compound & space group & case & measured & functional & remark & result \\
\hline
rock-salt CaTe & Fm-3m & +3% biaxial strain in the (110) plane & unstrained CaTe (B1, Fm-3m): density 4.33 g/cm³ & r2SCAN & - & mass per unit volume 4.098 g cm⁻³; avg. NN distance rNN 3.215 Å; shortest Te nearest-neighbour distance 3.215 Å; maximum first-shell bond length around tellurium 3.291 Å; (110) out-of-plane strain -1.783 % \\
WIrO4 & I4_1md, No. 109 & - & - & r2SCAN+SOC & - & electronic DOS in a window of about ±0.4 eV centered on the Fermi energy 0.138 states/eV per atom; largest local spin magnetic moment μ_spin 0.858 μ_B; max. abs. orbital moment on a single atom 0.145 μ_B \\
In2AuTi & P4/mmm, No. 123 & - & - & r2SCAN & - & mass per unit volume 10.30 g cm⁻³; avg. NN distance rNN 2.977 Å; cell length a 4.326 Å; lattice constant c 4.090 Å; average nearest-neighbor distance at the 12-coordinate In site 3.004 Å \\
Cd5S3SeTe & R3m, No. 160 & - & - & r2SCANh & - & calculated bandgap energy 0.78 eV \\
MgHg3ZnS5 & R3m & - & - & HSE06 & - & electron effective mass m* 0.13 m₀ \\
AuPdNb6 & Pm-3, No. 200 & - & - & PET-OMAD-S (machine-learned potential) & - & volume 17.1 Å^3/atom \\
AlMo2Ru & Ama2, No. 40 & - & - & r2SCAN & - & mass per unit volume 9.038 g cm⁻³; avg. NN distance rNN 2.505 Å; cell length a 4.875 Å; b-axis length 6.931 Å; lattice constant c 6.959 Å; average nearest-neighbor distance at the 14-coordinate Ru site 2.847 Å \\
Ga4NP3 & Amm2, No. 38 & - & - & LDA & - & heat of formation -0.33 eV/atom \\
V3Mg2O8 & P6_3mc, No. 186 & on the lattice of Mg2Mo3O8 & - & PBEsol & doubtful: the cells may differ in a second way, such as a distortion that only some of them made, so their differences needn't come from the stated change; without LO-TO splitting & highest phonon wavenumber at q = 0 (without LO–TO splitting) 708 cm-1 \\
CoCa3C4 & C2/m, No. 12 & - & - & vdW-DF-cx & - & electronic DOS in a window of about ±0.2 eV centered on the Fermi energy 0.310 states/eV per atom \\
Al5Nb3 & Pmmm, No. 47 & - & - & MACE-MPA-0 (machine-learned potential) & - & VRH shear modulus G 68.56 GPa; VRH-averaged elastic modulus E 179.2 GPa; Poisson's ratio from the Hill-averaged bulk and shear moduli 0.307; aggregate compressional wave velocity VP 6.861 km/s; transverse elastic wave velocity in the polycrystal 3.619 km/s; Debye temperature from elastic constants 474.1 K \\
TlLi2Cl3 & Immm, No. 71 & - & - & optB86b-vdW & - & calculated minimum direct energy gap 3.917 eV \\
Sn3Si2 & I41/amd & - & - & optB88-vdW & without LO-TO splitting & highest phonon wavenumber at q = 0 (without LO–TO splitting) 361 cm-1 \\
NbPdSi & I4mm & - & - & AM05 & - & volume 14.7 Å^3/atom \\
YSc3In2N6 & P3m1 & - & - & PBEsol & - & incompressibility 193 GPa \\
Ba2Sb & Fm-3m, No. 225 & - & - & HSEsol & - & calculated bandgap energy 0.00 eV \\